According to r²SCAN, an In(Si) center in 4H-carborundum (on the hexagonal site of Si, net spin 1 μB at charge 0 and 0 μB at charge -1) (remark: such values missed their lab check) has a free-to-bound emission linewidth at 0 K (electron capture in charge state 0) of 0.30 eV.
According to DD-r2SCAN, a P(O) center in m-hafnium(IV) oxide (on the O site with 4 Hf neighbours at a mean 2.20 Å, net spin 1 μB at charge +4 and 0 μB at charge +3) (remark: it has rearranged away from the named sites; one charge is never the lowest (negative U); the host also self-traps holes; such values missed their lab check) has an emission linewidth at 0 K for hole capture by the +3 charge state of 0.49 eV.
According to r²SCAN, B(Si)-In(Si) in diamond cubic elemental silicon (net spin 1 μB at charge -1 and 0 μB at charge -2) (remark: the pair isn't bound at some charges; such values missed their lab check) has a free-to-bound emission linewidth at 0 K (electron capture in charge state -1) of 0.14 eV and an emission linewidth at 0 K for hole capture by the -2 charge state of 0.07 eV.
According to r²SCAN, a S(N) center in beta-trisilicon tetranitride (on the N site with 3 Si neighbours at a mean 1.74 Å, net spin 1 μB at charge -2 and 0 μB at charge -3, in a metastable form at charge -2) (remark: it has rearranged away from the named sites; one charge is never the lowest (negative U); a lower electronic state was found; such values missed their lab check) has an emission linewidth at 0 K for hole capture by the -3 charge state of 0.46 eV.
At the HSE level, As on Si's site next to interstitial H in α-quartz SiO2 [P3221] (net spin 1 μB at charge +1 and 0 μB at charge 0, in a metastable form at charge 0) (remark: one charge is never the lowest (negative U); such values missed their lab check) shows a free-to-bound emission linewidth at 0 K (electron capture in charge state +1) of 0.68 eV.